Calculated properties

Compound  Space group  System  Functional  Remark  Result
Al4Ca  I4/mmm  Cd_Ca, site fraction 1/9  r2SCAN  -  density of states within about 0.4 eV of the Fermi energy 0.311 states/eV per atom
Nb3CoSb  P21/m  -  PET-OMat-S (machine-learned potential)  -  Hill-averaged shear modulus G_H 55.09 GPa; VRH Young's modulus 146.8 GPa; max. Γ phonon freq. (computed cell) 344.5 1/cm; isotropic Poisson ratio (VRH) 0.332; aggregate compressional wave velocity V_P 5.091 km/s; v_t (polycrystal) 2.551 km/s
GaZnMgPN4  Pc  -  HSE06  -  average electron effective mass 0.33 m0
ordered GeS0.25Se0.75  P21/m  two-dimensional structure, 3-layer  HSE06  -  average electron effective mass 0.19 m0
scandium tantalate  P2/m  -  TASK  -  calculated bandgap energy 4.63 eV
L10 CoPt  P4/mmm  Si substituting for Co, 1 in 16  r2SCAN  -  substitution energy -1.04 eV
SrIn2I4  C2/m  (001) surface, 16.4 Å film  r2SCAN  -  E_surf 0.05 J/m2
V2AgCuO6  Immm  -  r2SCAN  -  average distance between Ag and its 4 nearest neighbours 2.370 Å
ZnPbSe2  P63mc  Bi_Pb, site fraction 1/8  BEEF-vdW  doubtful  substitution energy 0.96 eV
Cd2MgO3  Cc  -  evGW0@r2SCAN  -  calculated bandgap energy 1.91 eV
InPt6Cr  P4/mmm  -  WC  -  density of states within about 0.4 eV of the Fermi energy 0.929 states/eV per atom; spin polarization near the Fermi level 42.95 %; largest single-site spin moment (m_max) 2.729 μ_B
GaZnMgAuCa  C2  -  PET-MAD-S 1.6 (machine-learned potential)  -  bulk modulus B 63 GPa
NbHf3CN2  Imm2  (010)-oriented surface, film thickness 11.3 Å  r2SCAN  -  work function Φ 3.13 eV
MgRuO4  P21/c  -  SevenNet-l3i5 (machine-learned potential)  without LO-TO splitting  highest optical phonon frequency at Γ 713 1/cm
Ga6Ge5  R-3c  Pb substituting for Ga, 1 in 36  PBEsol  -  calculated energy gap between occupied and unoccupied states 0.000 eV
Al2ZnTa  P4/mmm  Sn_Ta, site fraction 1/8  OFR2  -  density of states within about 0.4 eV of the Fermi energy 0.398 states/eV per atom
La3As2S  P-3m1  (11-20) surface, 12.8 Å film  r2SCAN  -  work function Φ 2.73 eV
Nb2Co3Al  P63/mmc  (10-10) surface, 12.6 Å film  HSEsol  -  calculated bandgap energy 0.00 eV
RhSbS3  P21/m  two-dimensional structure, 2-layer  mTASK  -  electron affinity 4.36 eV
pentamagnesium digallide  C2/c  (001)-oriented surface, film thickness 9.1 Å  HSE06  -  density of states within about 0.2 eV of the Fermi energy 0.293 states/eV per atom
cubic spinel zinc germanate  -  -  HSE06  -  average electron effective mass 0.26 m0
Ti2ScSb  Cmcm  -  r2SCAN  -  volume per atom 20.2 A^3/atom
HfCrRuAl  F-43m  (110) surface, 19.8 Å film  AM05  -  work function Φ 4.05 eV
Ta2Ir2AlSb  I-42d  (110) surface, 4.3 Å film  LDA  doubtful: it includes the strain energy of another functional's geometry  E_surf 2.30 J/m2
ordered ZnSi0.5Ge0.5P2  I-4  -  HSE06  -  calculated bandgap energy 1.94 eV
BaSr8Ca4  -  (100) film, about 7 Å thick (on the ordered crystal's own axes)  HSE06  -  density of states within about 0.2 eV of the Fermi energy 1.010 states/eV per atom
PtSn2S4Se2  -  two-dimensional structure  HSE06  -  calculated widest gap in the density of states around E_F 1.956 eV; calculated energy gap between occupied and unoccupied states 1.956 eV
Pd2Au3In8  Cmmm  -  PBEsol  -  bulk modulus B 82 GPa
Al6MoNb  C2/m  Zr_Nb, site fraction 1/4  r2SCAN  -  length of lattice vector a 9.275 Å; b 3.894 Å; unit cell dimension c 7.518 Å; average nearest-neighbor distance at the 12-coordinate dopant site 2.840 Å; volume change per atom 1.014 %
Ca4PtBiO  I4mm  S substituting for O, 1 in 5  HSE06  -  density of states within about 0.4 eV of the Fermi energy 0.278 states/eV per atom
Ba3SeF3  R-3  Sb_Se, site fraction 1/4  PBEsol  -  net magnetic moment of the simulation cell (spin only) 0.999 μ_B; largest single-site spin moment (m_max) 0.013 μ_B
Cu5Sc  P6/mmm  Ag_Cu (6-fold site), site fraction 1/30  HSE06  -  density of states within about 0.4 eV of the Fermi energy 0.407 states/eV per atom